According to r2SCAN+rVV10, the reaction Ga-O + NH3 → Ga-NH2 + H-O of one molecule with one Ga-O bond in amorphous-phase InGaZnO$_4$ (at one 2 Å bond picked for a low transition state, with the attacked Ga bonded to 5 O, and the leaving O to 2 Ga and 2 In at angles of 93°, 100° and 121° to the bond, with the molecule beside it, before it reacts) (remark: a learned potential made the glass; other bonds change too) has an internuclear distance r between the attacked gallium and the leaving oxygen of 2.06 Å, an interatomic distance from the attacked Ga center to the N of the reacting molecule of 3.01 Å, a distance between the N of the molecule and the transferred H of 1.03 Å and an internuclear distance r from the migrating H to the leaving-group O of 2.45 Å.